Calculated properties

compound & symmetry & theory & mass per unit volume [g/cc] & signed distance to the hull of all other phases (positive above) [meV/atom] & cohesive energy of the solid [eV atom⁻¹] & density of states at the Fermi level [per eV per atom] & experiment \\
\hline
ZrB & #166 & r²SCAN & 6.09 & 35 & 6.70 & 0.30 & ZrB (cubic, Fm-3m): density = 6.7 g/cm³ (theoretical density) \\